DFT results

tetragonal Nb₆Ga₂C (P4/mmm, #123) by DFT (PBEsol) -> enthalpy of formation -0.28 eV atom⁻¹